Calculated properties

Cu at the Σ3 (112) coherent twin (symmetric tilt about [1-10]) in bcc W, 1.36 solute atoms per nm² by DFT-PBEsol (remark: the same calculation in r2SCAN missed its lab check) => segregation energy from its most stable site in bulk W (negative if bound) (most stable site) -0.38 eV